Calculated properties

r²SCAN gives an O atom (bonded to 1 In and 2 Ga at 1.89 to 2.17 Å) in amorphous In-Ga-Zn oxide (In:Ga:Zn = 2:1:2) (defect-free, quenched sample 6) (remark: such values missed their lab check; a learned potential made the glass) a ¹⁷O C_Q of 3.71 MHz and an electric-field-gradient (EFG) asymmetry η of 0.65.

r2SCAN-D4/SMD//B3LYP-D4 gives OH⁻ attack on a SiF3-Ge(SiH3)3 cluster representing SiGe with Si–Ge bond rupture in aqueous medium (3 further explicit waters, etchant at 1 mol/L, an alternative to the lowest path found, associative path) (remark: this method missed its lab check; rough, as a constrained structure stands in for a saddle; ωB97M-V's barriers for Ge and SiGe are far above those from measured etch rates) a Gibbs free energy barrier at 25 °C (largest rise from the reactants or any preceding minimum) of 37.8 kJ mol⁻¹.

HSE06 on r2SCAN+rVV10 geometries gives GaN (wurtzite), Cr content 4.17% of cation sites (stress-free, one quasi-random Ga46Cr2N48 cell, lowest unconstrained path found for polarization reversal in 48 formula units) (remark: not checked against measurements) a ferroelectric switching energy barrier of 102.4 meV per formula unit.

ωB97M-V//r2SCAN+rVV10 predicts that OH adsorbed on hydroxylated α-Al2O3(1-102), with 4.1 terminal OH and 4.1 bridging OH per nm² (coverage 0.82 per nm², intact) (remark: not checked against measurements; a bond of the surface opens) has an adsorption energy E_ads (negative = exothermic) of -1.68 eV.

PBEsol (partly with r2SCAN force constants) + T-matrix and Boltzmann transport gives As_O in monoclinic hafnium oxide (#14) (threefold O site, charge +1, As relaxed off the site, like an interstitial beside a vacancy, no free-carrier scattering, 1e20 defects/cm³, averaged over directions) (remark: the same calculation in r2SCAN missed its lab check on dopants that give free carriers; the defect's scattering is probably a little low; the host's anharmonic force constants fit less well than usual) a κ_L (300 K, boundary MFP 20 nm) of 4.27 W m⁻¹ K⁻¹, a κ_L (300 K, boundary MFP 100 nm) of 5.98 W m⁻¹ K⁻¹ and a κ_L (300 K, boundary MFP 1000 nm) of 7.95 W m⁻¹ K⁻¹.

rev-vdW-DF2//r2SCAN+rVV10 gives the reaction O-Sb(OEt)2* + H2S → O-Sb(OEt)(SH)* + EtOH (co-reactant's ligand exchange; following O-H* + Sb(OEt)3 → O-Sb(OEt)2* + EtOH; the grafted Sb is bonded to one O of the surface) on α-cristobalite SiO2(101) with 4.9 single Si-OH groups per nm² (1.63 nm² cell) (remark: r2SCAN+rVV10 missed its lab check on barriers) an activation barrier from the adsorbed state of 0.41 eV, a saddle-point energy relative to the separated reactants of 0.02 eV, a backward barrier from the adsorbed products of 0.08 eV and an overall reaction barrier, maximum energy rise from any state to a subsequent state, including product desorption of 0.41 eV.

PBEsol (partly with r2SCAN force constants) + T-matrix gives Li_i in ZB indium arsenide (charge +1) (remark: not checked against measurements; the defect's scattering is probably a little low; a charged defect's resonance can depend on the cell's size; the host's gap nearly or wholly closes in this functional) a lowest resonance frequency in phonon scattering from the phase shifts, including broad resonances of 2.2 THz.

r2SCAN molecular dynamics predicts that one impact of a neutral 50 eV Ar atom on bare Si(100), with buckled dimers (p(2×2)) (incident along the normal, on a line that passes 1.31 Å from Si 0.7 Å below the top and 0.90 Å from Si 1.4 Å below the top, slab at 0 K, depths below the host's highest atom, negative above it) (remark: the slab is thin for this impact; one trajectory, not a mean) has a projectile depth in the 24.4 fs snapshot of 0.52 Å, a projectile depth in the 33.5 fs snapshot of 1.04 Å, a projectile depth in the 91.1 fs snapshot of 2.66 Å, a projectile depth in the 193.7 fs snapshot of 1.48 Å, a projectile depth in the 244.7 fs snapshot of 0.25 Å and a projectile depth in the 307.7 fs snapshot of -1.58 Å.

RPBE gives a single Mn adatom at an A step (with a square microfacet) of Ni(111) an E(step foot) − E(terrace) of -0.729 eV.

transition-state theory with Eckart tunneling on PBE0-D3(BJ)//ωB97X-D3(BJ) gives the gas-phase protolysis SnCl4 + CH3CH(CH3)OH → Sn(CH3CH(CH3)O)Cl3 + HCl (remark: the same calculation in ωB97M-V missed its lab check on rates) a log10 of the high-pressure-limit rate constant (cm³ molecule⁻¹ s⁻¹) at 100 °C of -20.1, a log10 of the high-pressure-limit rate constant (cm³ molecule⁻¹ s⁻¹) at 200 °C of -19.1, a log10 of the high-pressure-limit rate constant (cm³ molecule⁻¹ s⁻¹) at 300 °C of -18.3 and a log10 of the high-pressure-limit rate constant (cm³ molecule⁻¹ s⁻¹) at 400 °C of -17.8.

ωB97M-V/SMD//B3LYP-D4 predicts that the second intermediate state on the reaction path for Ge–O bond rupture by HF in water-solvated Ge(OH)3-OGe(OH)3 (cluster model for GeO2) (1 further explicit water, etchant at 1 mol/L, associative path; at this point: adduct) has a Ge–O(leaving group) Wiberg bond index of 0.71, an IAO-derived charge of the germanium center of 1.78 e, an IAO charge on the leaving O of -0.94 e and a Ge-F Wiberg bond order (new bond) of 0.53.

HSE06 predicts that the Si_Y–F_O center in C-type yttrium oxide (in its lowest form at each charge) (remark: not checked against measurements) has a ΔE^f (q = 0, hydrostatic, ΔV/V_0 = -1.5%) of -31 meV, a ΔE^f (q = 0, hydrostatic, ΔV/V_0 = +1.5%) of 20 meV, a formation energy shift for q = 0 under -2% in-plane biaxial strain on (001), energetically preferred orientation of -111 meV, a formation energy shift for q = 0 under +2% in-plane biaxial strain on (001), energetically preferred orientation of -23 meV, an E_form(ε = -1%) − E_form(ε = 0), uniaxial σ ∥ [110], q = 0, lowest-energy orientation of -100 meV and an E_form(ε = +1%) − E_form(ε = 0), uniaxial σ ∥ [110], q = 0, lowest-energy orientation of -67 meV.